Simulation summary

[rev-vdW-DF2] atomic Cl adsorbed on Si-terminated TaSi2(10-12) precovered with 5.9 Si per nm², 1.53 nm² cell (remark: the search may have missed a lower arrangement of the layer): net charge of the adsorbed species by Bader analysis = -0.73 e, adsorption-induced work function change = 0.07 eV, highest harmonic wavenumber of the adsorbate = 324 cm⁻¹
[hybrid DFT (HSE06)] monoclinic zirconium(IV) oxide (P2_1/c), N substituting for O paired with N substituting for O, lowest-energy configuration for each charge state (remark: the spin is unsure; the supercell may bias an open shell's anisotropy; its two charges lie on unlike sites or axes; not checked against measurements): defect level E(+3/+2) − Ev, hydrostatic strain with ΔV/V₀ = -1.5% = 2.312 eV, defect level E(+3/+2) − Ev, hydrostatic strain with ΔV/V₀ = +1.5% = 2.346 eV, CTL (+3/+2) referenced to the valence band edge, -2% in-plane biaxial strain on (001) = 2.387 eV, CTL (+3/+2) referenced to the valence band edge, +2% in-plane biaxial strain on (001) = 2.274 eV, thermodynamic transition level ε(+3/+2) relative to the valence band maximum, uniaxial stress along [100] giving -1% strain = 2.334 eV, thermodynamic transition level ε(+3/+2) relative to the valence band maximum, uniaxial stress along [100] giving +1% strain = 2.295 eV
[r²SCAN+rVV10] N,F-codoped polar orthorhombic Hf0.5Zr0.5O2 (Pca2_1) with N on 1.56% and F on 1.56% of the anion sites, unstressed, one Hf16Zr16O62NF SQS, uniform polarization inversion, polar → tetragonal → reversed polar: anion switching displacement relative to the cations (mean) = 0.568 Å, Z* of an anion averaged over its travel = -1.92 e
[LAK on r²SCAN geometries] a-InGaO (In:Ga = 1:2), O atom (bonded to 2 In and 1 Ga; 2.76 Å from the defect) at interstitial H (charge -1; as H on metal; nearest metals In at 1.8 Å, Ga at 1.9 Å, Ga at 2.6 Å, In at 2.7 Å and Ga at 3.2 Å) (remark: such values missed their lab check; a learned potential made the glass; usually not the lowest form at this charge): ¹⁷O quadrupole coupling constant (C_Q) = 6.32 MHz
[PBEsol on HSE06 geometries] monoclinic gallium sesquioxide, Li substituting for Ga, charge -1, spin 1/2, on the Ga site with 4 O at a mean 1.84 Å, about Cs symmetry, nucleus: Ga with 4 O at 1.78 to 1.88 Å, 3.48 Å from the atom with the most spin, mean of 2 alike: Voronoi atomic spin population ρ = 0.000 electrons
[r²SCAN+rVV10] rutile TiO2 with 1 Mg for Ti and 1 O vacancy in 8 formula units, lowest arrangement found, (110) film clamped to the lattice of SnO2, space group P1 (remark: not checked against measurements; for one orientation of the dopants; the film keeps a shear from its dopants' order): in-plane strain ε∥ applied via the basal lattice parameter (> 0 for tension) = 3.23 %, in-plane epitaxial strain applied through c (positive for tension) = 7.34 %
[optB88-vdW//rev-vdW-DF2] Al(C2H5)Cl* dissociation to Al(C2H5)* + Cl* on the RuAl(110) surface exposing both Al and Ru (remark: this method puts whole depositions too far uphill): energy of reaction with all species adsorbed separately = 0.01 eV
[HSE06 on r²SCAN geometries] In-Ga-Zn oxide (amorphous, 2:1:3 metal atomic ratio), O atom (bonded to 2 In and 2 Zn; 3.00 Å from the defect) at interstitial H (charge -1; as H on metal; nearest metals Zn at 1.7 Å, Zn at 1.7 Å, Zn at 2.6 Å, Zn at 2.7 Å and Zn at 3.0 Å) (remark: such values missed their lab check; a learned potential made the glass; usually not the lowest form at this charge; includes a lasting rearrangement of the glass): ¹⁷O quadrupole coupling constant (C_Q) = 2.34 MHz
[r²SCAN+rVV10] β-Si3N4(0001) with 6.0 NH2 and 6.0 NH per nm², reaction N-H* + SnMe(NMe2)3 → N-SnMe(NMe2)2* + HNMe2 (first ligand exchange), 1.50 nm² cell: slab HOMO energy vs. vacuum after reaction (any gas-phase product removed) = -4.31 eV, vacuum-aligned lowest empty level of the slab after reaction and purge of any gaseous product = -0.72 eV, post-step minus pre-step surface dipole moment per cell (outward positive, any released gas excluded) = -0.06 e Å
[r²SCAN+rVV10] adsorbed Ge monomer on the clean (001) surface of beta-Mo2N (remark: not checked against measurements; the slab's magnetism may be an artefact): Eb of the adatom relative to the free atom (negative = bound) = -5.239 eV
[PBEsol on r²SCAN geometries] VN (P-6m2), interstitial Re (remark: not checked against measurements; it pushes an atom of V off its site): dissolution energy of Re, referenced to bulk Re = 11.61 eV
[RPBE on rescaled r²SCAN geometries] one argon atom introduced into the amorphous Ti37Al27C36 structure, in one cell, at the most stable site, with nearby atoms Al 2.62, Ti 2.66, Ti 2.72, Ti 2.80, C 2.81, C 2.97, C 2.97 Å away, without zero-point energy (remark: not checked against measurements; a site's energy may be too low, if the glass itself settled; a most stable site has a host atom moved to another place, and a lower one may have been missed; a learned potential made the glass): ΔE_sol,min per atom (Ar gas reference) = 3.75 eV
[r²SCAN+rVV10] AlN(10-10) with NH2 and H coadsorbed one per site on all first-layer Al and N atoms respectively, band of the N-H stretch of weakly hydrogen-bonded NH bonded to Al and Hf (one mode per cell) at the reacting site after the step N-H* + Hf(NMe2)4 → N-Hf(NMe2)3* + HNMe2, in-plane cell area of 0.9 nm² (remark: noisy force constants; the product may have lower forms): harm. freq. = 3401 cm⁻¹, harmonic wavenumber after deuteration (H → D) = 2481 cm⁻¹
[HSE06 on r²SCAN+rVV10 geometries] antipolar orthorhombic (Pbca) Hf0.25Zr0.75O2 with Sc on 6.25% of the cation sites and compensating vacancies on 1.56% of the O sites, stress-free, one quasi-random Zr23Hf7Sc2O63 cell (remark: not checked against measurements): ΔE vs. Pca2_1 = -6.0 meV per formula unit
[rev-vdW-DF2] the reaction Si2H6* → SiH3SiH2* + H* on Si-terminated CoSi2(111) precovered with 2.7 Me-amd per nm², 1.49 nm² cell, Me-amd: N,N'-dimethylacetamidinate (remark: this method missed its lab check on clean surfaces' barriers; the layer rearranges into a lower form than its reference; the layer rearranges into a higher form than its reference, and a lower one may exist; the layer has a lower arrangement that the search missed): reverse reaction barrier with respect to separately adsorbed products = 1.21 eV
[HSE06-D3(BJ)//r²SCAN+rVV10 with a ωB97M-V cluster correction] H-terminated Ge(111) (one H per surface Ge atom), etch step (*Ge)GeH2Cl → *GeCl + GeH2(g) (GeH2 leaving), simulation cell of 1.25 nm² (remark: r2SCAN+rVV10 missed its lab check on desorption): reaction energy (products separated) = 2.12 eV
[hybrid DFT (HSE06)] BiSbTe3 (P2/m), Ag substituting for Bi, chemically ordered alloy, elemental reservoirs (Δμi = 0 for all species) (remark: an unsure finite-size correction; not checked against measurements): formation energy with the Fermi level at midgap = 0.25 eV, thermodynamically stable charge state at EF = E_VBM + Eg/2 = -2 e, defect formation energy ΔHD,q (q = -2, EF = EV) = 0.89 eV
[LC-ωPBE-D3(BJ)/SMD//B3LYP-D4] aqueous Si-O bond cleavage of SiF3-OAl(OH)3⁻ (Al silicate cluster model) by HF2⁻, associative pathway, 3 additional explicit waters, etchant concentration 1 mol/L (remark: this method missed its lab check; continuum solvation is poor at so high a charge; includes the metal's uptake of water; the metal may hold too few waters; forms with a further bridge, which can be much lower, were left out): Gibbs free energy of the reactant complex relative to the separated reactants at 25 °C = 23.8 kJ/mol, Gibbs free energy of the first transition state (Si-F bond formation) relative to the separated reactants at 25 °C = 41.1 kJ/mol, free-energy difference at 25 °C (first intermediate, an adduct, minus separated reactants) = 3.6 kJ/mol, ΔG_TS2 (Si-O bond forming + H transfer, T = 25 °C, relative to the free reactants) = 30.4 kJ/mol, G(INT2, adduct) − G(separated reactants) at 25 °C = 2.8 kJ/mol, ΔG‡ for H transfer via TS3 measured from the separated reactants at 25 °C = 7.3 kJ/mol
[DD-r²SCAN] 3C-carborundum (F-43m), C-on-Si antisite defect paired with a C-on-Si antisite defect, lowest-energy configuration for each charge state (remark: the pair may not be bound; not checked against measurements): defect relaxation volume for q = 0 = -19.2 Å³, minimum dE_f/dε over defect orientations for biaxial tensile strain in the (001) plane, charge state 0 = 370 meV/%, maximum dE_f/dε over defect orientations for biaxial tensile strain in the (001) plane, charge state 0 = 396 meV/%, rate of change of the formation energy with uniaxial-stress tensile strain along [110], q = 0, lowest value over orientations = 196 meV/%, rate of change of the formation energy with uniaxial-stress tensile strain along [110], q = 0, highest value over orientations = 212 meV/%
[RPBE//rev-vdW-DF2] BH3(ads) → BH2(ads) + H(ads) on Mo(321) at a N(CH3)2 precoverage of 3.6 nm⁻², in-plane cell area 1.11 nm²: energy barrier for the surface reaction from the adsorbed initial state = 0.02 eV, ETS(covered) − ETS(clean), both relative to the gas phase = 0.38 eV
[hybrid DFT (HSE06)] theta-Al2O3 (C2/m), F on O's site next to Mg on Al's site, charge +1, spin 1/2, on the O site with 3 Al at a mean 1.83 Å and the Al site with 6 O at a mean 1.93 Å, about C1 symmetry, nucleus: O with 3 Al at 1.76 to 1.89 Å, 2.95 Å from the atom with the most spin (remark: HSE06, which gave the structure, may spread the hole too far): p contribution to the site's PAW-sphere spin magnetisation = 0.033 electrons
[rev-vdW-DF2] bare tetragonal SrTiO3(001), TiO2-ended, ordered monolayer of the carboxylic acid C19H38O2 (R-COOH → RCOO* + H*, R = octadecyl, H* on a surface anion), 4.95 molecules/nm², 3 per cell (remark: not checked against measurements): ΔE_rxn per molecule (vs uncoated surface + gas, negative if favourable) = -3.20 eV, monolayer formation energy per unit area from the uncoated surface and the gas (negative if favourable) = -15.9 eV/nm²
[LAK on r²SCAN geometries] a-InZnO (In:Zn = 2:1), In atom (neighbours O at 2.11, 2.13, 2.14, 2.14 and 2.18 Å; nearest metal Zn at 3.14 Å; 4.79 Å from the defect) at an O vacancy holding one H (charge 0; as H on metal; the missing O was bonded to 2 In and 1 Zn; nearest metals In at 2.1 Å, In at 2.2 Å, Zn at 2.8 Å, In at 3.5 Å and Zn at 3.7 Å) (remark: a learned potential made the glass; it may ionize in a larger cell; this form is never the stable one in HSE06): spin-up minus spin-down s-electron count in the atomic PAW sphere = 0.003 electrons, p spin population ρp inside the atom's PAW sphere = 0.000 electrons, atomic d spin population ρd within the PAW radius = 0.000 electrons
[DFT (r2SCAN)] interstitially incorporated Zn in amorphous SrTiO3, charge state 0, ground-state site in each structural model, averaged over models (remark: this method missed its lab check; a learned potential made the glass): distance between Zn and the closest atom = 2.08 Å
[hybrid DFT (HSE06)] regular Ge-Ge bond with an added H atom near the GeO2/Ge(001) interface, z = 1.1 Å into Ge, with z = 0 at interface 1 (remark: one site in one model; the passivant doesn't stay bonded at the defect; the defect moves or rebonds away from this site; includes a wider rearrangement of the stack; this method missed its lab check): thermodynamic charge-state transition energy (+1/-1) from the top of the germanium valence band = 0.26 eV
[DFT (r2SCAN)] diffusion of the pair of substitutional As and a vacancy on Si sites along the (131) twin boundary in C54 TiSi2, a < b < c (remark: not checked against measurements): E_seg relative to the same defect in bulk TiSi2 (negative = bound) = -1.30 eV
[optB88-vdW//rev-vdW-DF2] surface reaction SiH3CH3(a) → SiH2CH3(a) + H(a) on the Si termination of hexagonal MoSi2(10-11) (remark: the same calculation in rev-vdW-DF2 missed its lab check): energy barrier for the surface reaction from the adsorbed initial state = 0.59 eV, transition-state energy relative to the gas-phase reactant = 0.19 eV
[PBE0-D3(BJ) on r²SCAN+rVV10 geometries] amorphous HfAl2O5, reaction Hf-O + HCl → Hf-Cl + H-O of one molecule with one Hf-O bond, at one 2.07 Å bond picked as typical, with the attacked Hf bonded to 7 O, and the leaving O to 1 Al and 2 Hf at angles of 109° and 114° to the bond (remark: a learned potential made the glass; the molecule falls apart with no barrier; the attacked bond doesn't fully break): theoretical supercell band gap at Γ in the product state = 6.00 eV
[PBEsol ΔSCF on r²SCAN+rVV10 geometries] bare (010) surface of NiSi (space group Pnma, b < a and b < c), C atom (bonded to 3 H and N; one of 8 alike) of intact adsorbed Zr(NMe2)4, areal coverage of 0.44 per square nanometer (remark: not checked against measurements; the thin slab distorts; the surface is metastable, as it has a lower form; partly dissociated, with a bond stretched by over 18%; a charge-transfer final state, so the main line may lie higher): core-level C 1s binding-energy shift (relative to C bonded to 3 H and N in gaseous Zr(NMe2)4, a mean over 8 such atoms, after adding the adsorbate-free surface's work function) = -0.22 eV
[hybrid DFT (HSE06)] V_OH defect (one H inside an O vacancy) in a-In-Ga-Zn-O with In:Ga:Zn = 3:1:1, 21 sampled electron trap sites, EF at the CBM (remark: a learned potential made the glass; not checked against measurements): fraction of sites with thermodynamically stable charge state +1 = 100 %
[a mean-field microkinetic model on r²SCAN+rVV10//rev-vdW-DF2 (worse than guessing on published processes)] thermal ALD of rhodium on the (211) surface of rhodium by sequential exposure to [Rh(η5-C5H4Et)(η4-1,3-cyclohexadiene)] and O2, doses: 10 Pa for 2 s then 100 Pa for 10 s, with 5 s purges, chd: 1,3-cyclohexadiene (remark: this model missed its lab check; every site acts as a step edge in the model; the precursor already loosens a ligand as it lands; the model has no sink for the precursor's carbon, so any that stays limits growth; crowding rests on a rough rule; saturation is unsure, as dense layers rebuild the surface; the slab's lower magnetic state isn't used; self-limited growth): net areal density of Rh atoms added per cycle at 200 °C = 2.5 atoms/nm², net areal density of Rh atoms added per cycle at 300 °C = 2.6 atoms/nm², net areal density of Rh atoms added per cycle at 400 °C = 2.7 atoms/nm²
[r²SCAN+rVV10] one adsorbed Zn atom on an Al(100) substrate: adatom–Al bond length (shortest) at the lowest-barrier diffusion transition state = 2.50 Å, height above the topmost atom of the clean surface at the saddle point of the lowest-barrier hop = 1.85 Å, adatom local spin magnetic moment, magnitude, by Hirshfeld analysis at the saddle of the minimum-barrier hop = 0.00 Bohr magnetons